4H-SiC (space group P63mc), Rh on Si's site, 4H polytype, charge -2, spin 3/2, on the hexagonal site of Si, about C3v symmetry, nucleus: C with 4 Si at 1.87 to 1.91 Å, 4.79 Å from the atom with the most spin, mean of 3 alike | DD-PBE0 on HSE06 geometries | isotropic ¹³C hyperfine coupling a 3.54 MHz | axial ¹³C hyperfine coupling b (A∥ = a + 2b) 0.45 MHz | net spin on the atom (in its Voronoi cell) 0.012 electrons